Computed values

Ca2Hg2CTe [P-6, no. 174] by DFT-r2SCAN (remark: doubtful: it includes the strain energy of another functional's geometry) => formation energy -0.1 eV per atom
WSiC2 [P3m1] by TPSS => formation energy 0.3 eV per atom
CrMoN2 [Cm, no. 8] by SevenNet-l3i5 (machine-learned potential) => formation energy -0.5 eV per atom
PbZnSSe [P4/mmm, no. 123] by PET-OMat-S (machine-learned potential) => formation energy -0.3 eV per atom
K3SI [R3] by PBE+D3(BJ) => formation energy -1.3 eV per atom
BaSrOSe [P4/mmm, no. 123] by DFT (LDA) => formation energy -2.2 eV per atom
Gd12Co6Pb [Im-3, no. 204] by PBE+U => formation energy -0.2 eV per atom
KTi2CP [P4mm, no. 99] by DFT-PBEsol => formation energy -0.4 eV per atom
AlB5N6 [R32, no. 155] by PBE+D3(BJ) => formation energy -1.0 eV per atom
CrPS4 [C2/m, no. 12] by DFT (LDA) (remark: doubtful: it includes the strain energy of another functional's geometry) => formation energy -0.5 eV per atom
Sc2InAlN4 [P2/m, no. 10] by SevenNet-l3i5 (machine-learned potential) => formation energy -1.1 eV per atom
SrPbTa2O6 [Fm-3m, no. 225] by DFT-PBE => formation energy -2.4 eV per atom
PbGa2Te4 [I-4m2, no. 119] by DFT-PBE => formation energy -0.1 eV per atom
Mg2Ni2Sn [P4/mbm, no. 127] by SevenNet-0 (machine-learned potential) => formation energy -0.2 eV per atom
ordered Mg0.5Zn0.5O [Pmc21, no. 26] by DFT (LDA) => formation energy -2.4 eV per atom
SiC [P-6m2], started as P-6m2 by rev-vdW-DF2 => formation energy 0.2 eV per atom; vs lab value: SiC (3C, F-43m): formation enthalpy -62.7 kJ/mol (298 K)
Ca2TiMoO6 [P4/mmm, no. 123] by DFT-r2SCAN (remark: doubtful: it includes the strain energy of another functional's geometry) => formation energy -3.0 eV per atom
NiTi2P2O10 [P21/c, no. 14] by PBE+U => formation energy -2.9 eV per atom
CrIn2O4 [Fd-3m, no. 227] by DFT (LDA) (remark: not the ground state; doubtful: it includes the strain energy of another functional's geometry) => formation energy -1.6 eV per atom
HfSi5Ge6 [Cm] by DFT-r2SCAN => formation energy 0.1 eV per atom
RuNbO4 [Cmmm, no. 65] by DFT (LDA) => formation energy -2.2 eV per atom
KScNb2O6 [I-42m, no. 121] by DFT-PBE => formation energy -2.5 eV per atom
Pt2Cd3Sn [R3m, no. 160] by PET-MAD-S 1.6 (machine-learned potential) => formation energy -0.4 eV per atom
Ag2NbOsO6 [R-3, no. 148] by MACE-MPA-0 (machine-learned potential) => formation energy -1.3 eV per atom